PuAgAsO in P4/nmm | r2SCAN meta-GGA | net moment: 0.00 μB/atom
Al₂Ga₉Mg in No. 123 | r2SCAN meta-GGA | resistivity times mean free path along worst axis: 8.21 ×10⁻¹⁶ Ω m²
Pu₂BrCl₅ in No. 6 | r2SCAN+U | nearest neighbours (Pu–Cl): 2.88 Å | nearest neighbours (Pu–Br): 3.03 Å
ScLaSe₂ in No. 166 | r2SCAN meta-GGA | shear modulus: 36.9 GPa | Young's modulus: 95.7 GPa | Poisson ratio: 0.30 | density: 5.88 g/cm³ | hydrostatic bulk modulus: 78.6 GPa | universal anisotropy index: 2.9
NiRb₂Cl₆ in No. 225 | r2SCAN+U+rVV10 | volume: 25.1 Å³/atom
Zn₂Cu₃Ca in No. 191 | r2SCAN meta-GGA | width of hyperbolic range: 0.00 eV | mean interband ε2 from 800 to 2500 nm: 34
HgCr5Se8 in C2/m | r2SCAN meta-GGA | site moments (Hg): -0.10 μB
Au₂CuKS₂ in No. 12 | r2SCAN + SOC | r2SCAN gap with the coupling: 1.10 eV
Mg7SiN6 in Ibam | r2SCAN meta-GGA | mean Bader charge (Mg): 1.68 e | mean Bader charge (Si): 3.13 e | mean Bader charge (N): -2.49 e
C₄H₆CdO₆ in No. 2 | r2SCAN+rVV10 | elastic constant (C44): 28.1 GPa | elastic constant (C55): 19.7 GPa | elastic constant (C66): 9.0 GPa | elastic constant (C14): -1.9 GPa | elastic constant (C15): -9.0 GPa | elastic constant (C16): -0.2 GPa
Lu₂GeO₅ in No. 14 | r2SCAN meta-GGA | volume: 12.8 Å³/atom
Mn₅MgS₈ in No. 119 | r2SCAN meta-GGA | log moment slope with log volume: 0.37 | hydrostatic bulk modulus: 73.3 GPa
Ca₃B₂S₆ in No. 15 | r2SCAN meta-GGA | hole mass (along [10−1]): 0.74 m_e | hole mass (along b): 1.1 m_e
CoSn2F6·6H2O in P-1 | r2SCAN+U+rVV10 | electrons per atom (filled shells, O 2p): 5.1 | band centre from the valence band top (filled shells, O 2p): -4.64 eV | electrons per atom (filled shells, H 1s): 0.3 | band centre from the valence band top (filled shells, H 1s): -7.67 eV | electrons per atom (filled shells, F 2p): 5.6 | band centre from the valence band top (filled shells, F 2p): -3.82 eV
RbCrP2O5S2 in C2 | r2SCAN shifted to the HSE06 gap | onset of direct absorption at 1 per μm: 3.96 eV | theoretical onset above band gap: 0.04 eV | onset of direct absorption at 10 per μm: 4.85 eV | direct absorption at 589 nm: 0.00 per μm | efficiency of an ideal solar cell 0.5 μm thick by direct absorption: 0.0 %
V₂Al₂O₇ in No. 15 | r2SCAN+U | mean Bader basin volume (Al): 3.4 Å³ | mean Bader basin volume (V): 7.8 Å³ | mean Bader basin volume (O): 14.7 Å³
InNi₅BaP₂ in No. 123 | r2SCAN meta-GGA | volume: 15.8 Å³/atom
Ca2Pd4SnSb3 in P-4m2, 121Sb Mössbauer spectrum | r2SCAN meta-GGA | mean isomer shift against InSb: 1.03 mm/s
Au₂ZnSiTe₄ in No. 121 | r2SCAN+rVV10 | states at Fermi level with spin-orbit coupling: 0.002 per eV per atom
CuPd₆Co₂ in No. 187 | r2SCAN meta-GGA | interband ε2 (0.5 eV): 90 | interband ε2 (0.75 eV): 61 | interband ε2 (1 eV): 44 | interband ε2 (1.25 eV): 35 | interband ε2 (1.5 eV): 27 | interband ε2 (2 eV): 20
NbMnFeGe in F-43m | r2SCAN meta-GGA | states at the Fermi level: 0.38 per eV per atom
BiAg₂Ca₅ in No. 140 | r2SCAN meta-GGA | magnetisation: 0.021 T | spin polarisation at Fermi level: 23 %
KTlOs2O8 in C2/m | r2SCAN meta-GGA | electrons per atom (filled shells, K 3p): 6.0 | band centre from the valence band top (filled shells, K 3p): -13.51 eV | electrons per atom (filled shells, Tl 6s): 1.9 | band centre from the valence band top (filled shells, Tl 6s): -4.20 eV | electrons per atom (filled shells, Tl 6p): 0.4 | band centre from the valence band top (filled shells, Tl 6p): -5.89 eV
TiCu₂Se₃ in No. 11 | r2SCAN+rVV10 | electrons per atom (filled shells, Cu 3d): 9.7 | band centre from the valence band top (filled shells, Cu 3d): -3.08 eV | electrons per atom (filled shells, Ti 3d): 2.8 | band centre from the valence band top (filled shells, Ti 3d): -2.89 eV | electrons per atom (filled shells, Se 4p): 4.6 | band centre from the valence band top (filled shells, Se 4p): -3.56 eV